Calculated properties

Crystal; Space group; Method; Lowest Γ-point phonon frequency excluding acoustic modes (imaginary reported as negative) [cm-1]
Sn₄PtIr; #123; DFT-PBEsol; 86.40